When β-quartz O2Si is calculated with DFT (PBEsol), the calculated band gap is 5.56 eV. In the lab, O2Si (quartz, P3121) shows a band gap of 9.0 eV (approximate).
When α-Fe2O3 [R-3c] (spins alternating (10-10) planes) is calculated with WC, the largest spin moment on one atom is 3.441 μB. Experiment gives Fe2O3 (α, corundum, R-3c) an ordered moment of 5 μB (for Fe, approximate, neutron diffraction).
When AgCl6CsKSc [F-43m] is calculated with r2SCAN meta-GGA, the hole mass (harmonic mean over directions) is 0.941 m_e.
When BTeW4 [I-4m2] is calculated with PET-MAD-S 1.6 (machine-learned potential), the volume is 16.9 Å³ per atom.
We ran DFT (PBEsol) on IPb2Sb [P3m1] and found that its lattice constant a is 4.563 Å, its lattice constant c is 8.765 Å, its density is 6.967 g/cm³ and its mean distance to the nearest neighbour is 3.136 Å.
When Si4TaTi [Amm2] is calculated with DFT-LDA, the density of states within about 0.2 eV of the Fermi level is 0.416 states/eV per atom.
We ran DFT (PBE) on Au6CdSe6Zr [R3] (under 4 GPa) and found that its calculated band gap is 0.34 eV.
When B4OsRu [Pmm2] (under biaxial strain of -2% in the (001) plane) is calculated with r2SCAN meta-GGA, the volume is 8.8 Å³ per atom.
We ran DFT-LDA on AsCdFSr [P4/nmm] and found that its calculated smallest direct gap is 1.038 eV.
We ran DFT (PBE) on Hg3Sb2 [Pn-3m] and found that its density of states within about 0.2 eV of the Fermi level is 0.437 states/eV per atom.
We ran GFN1-xTB (tight binding) on B6N5Sb [Amm2] and found that its density of states within about 0.4 eV of the Fermi level is 0.135 states/eV per atom.
We ran DFT (PBEsol) on a free-standing 2D crystal of ordered WSe1.5S0.5 and found that its calculated band gap is 1.69 eV.